First-principles data

1. ordered In₀.₂₅Al₀.₇₅P₀.₅Sb₀.₅ (112̄0) (space group P3m1, no. 156), 10.4 Å thick film: PBEsol surface energy 0.5 J/m2
2. Pd₂AuSn₄ (101̄1) (space group R3̄m, no. 166), 11.2 Å thick film: MS-PBEl (remark: doubtful: it includes the strain energy of another functional's geometry) surface energy 0.7 J/m2
3. CoPtNiAl (112̄0) (space group R3m, no. 160), 4.0 Å thick film: EAM (force field) surface energy 2.1 J/m2
4. Ru₃RhCo₃ (112̄0) (space group R3m, no. 160), 6.5 Å thick film: PET-OMat-S (machine-learned potential) surface energy 2.5 J/m2
5. Pd5Ag4Zn (space group P4/mmm), (110) surface, 4.0 Å film: HSE12 (remark: doubtful: it includes the strain energy of another functional's geometry) surface energy 1.1 J/m2
6. Ir₄RhAl₅ (110) (space group P4/mmm, no. 123), 8.5 Å thick film: r2SCAN surface energy 2.1 J/m2
7. Sr2AuIn3 (space group Cm), (010) surface, 4.9 Å film: HSE06 (remark: doubtful: it includes the strain energy of another functional's geometry) surface energy 0.7 J/m2
8. K₂PtAs₂ (100) (space group Cmcm, no. 63), 12.6 Å thick film: r²SCAN+D3(BJ)-ATM surface energy 0.4 J/m2
9. Al5P4Sb (space group I-4), (100) surface, 13.3 Å film: rev-vdW-DF2 (remark: doubtful: it includes the strain energy of another functional's geometry) surface energy 1.5 J/m2
10. BaSrRhGe (112̄0) (space group R3m, no. 160), 6.5 Å thick film: mBEEF (remark: doubtful: it includes the strain energy of another functional's geometry) surface energy 0.6 J/m2
11. La₅AgZn₄ (110) (space group P4/mmm, no. 123), 7.9 Å thick film: HSE06 (remark: doubtful: it includes the strain energy of another functional's geometry) surface energy 0.8 J/m2
12. ZnBi₂F₈ (010) (space group C2/m, no. 12), 11.0 Å thick film: r2SCAN surface energy 0.4 J/m2
13. Ni₂MoGe₃ (110) (space group Pmc2₁, no. 26), 9.8 Å thick film: PET-OMat-S (machine-learned potential) surface energy 1.6 J/m2
14. Ti4RuFe3 (space group P4/mmm), (110) surface, 4.2 Å film: r2SCAN surface energy 2.7 J/m2
15. Cs2MoO2S2 (space group C2/c), (001) surface, 13.1 Å film: PET-MAD-S 1.6 (machine-learned potential) surface energy 0.1 J/m2
16. MgHg₂Te₃ (010) (space group Imm2, no. 44), 6.9 Å thick film: r2SCAN surface energy 0.2 J/m2
17. ZrTiAg (110) (space group I4mm, no. 107), 8.7 Å thick film: r2SCAN surface energy 1.9 J/m2
18. CsYMnBr6 (space group P312), (11-20) surface, 14.0 Å film: r²SCAN+rVV10 surface energy 0.2 J/m2
19. Ti₂RhC (112̄0) (space group R3̄m, no. 166), 4.4 Å thick film: HSE06 (remark: doubtful: it includes the strain energy of another functional's geometry) surface energy 2.7 J/m2
20. CdTe (space group Pnma), (010) surface, 9.5 Å film: SevenNet-0 (machine-learned potential) surface energy 0.1 J/m2
21. Au₃Ag₈ (100) (space group C2/m, no. 12), 4.4 Å thick film: r2SCAN surface energy 1.1 J/m2
22. HfZr₂ (112̄0) (space group P6/mmm, no. 191), 9.9 Å thick film: PET-OMAD-S (machine-learned potential) surface energy 1.7 J/m2
23. ordered Hg₀.₇₅Zn₀.₂₅Te (100) (space group I4̄2m, no. 121), 6.4 Å thick film: r2SCAN (remark: doubtful: the cells may differ in a second way, such as a distortion that only some of them made, so their differences needn't come from the stated change) surface energy 0.4 J/m2
24. MgY2F8 (space group C2/m), (001) surface, 4.3 Å film: r2SCAN surface energy 0.4 J/m2